Simulation summary

Mo₆IrCu [Pm-3, No. 200], Ag replacing Cu (Ag_Cu), 1 in 4 by HSE06 → substitution energy 1.0 eV